First-principles data

Crystal  System  Theory  Remark  Energy of the +1/0 charge transition level above the valence-band maximum of silicon [eV]  Energy of the 0/-1 charge transition level above the valence-band maximum of silicon [eV]
interstitial H atom near the interface of a SiO2 layer on Si(111)  0.1 Å into the amorphous SiO2 from interface 2, bonded to 2 Si at charge +1, bonded to 1 Si at charge -1  TASK  one site in one model; a metastable level in HSE06; the same calculation in HSE06 missed its lab check  0.70  0.61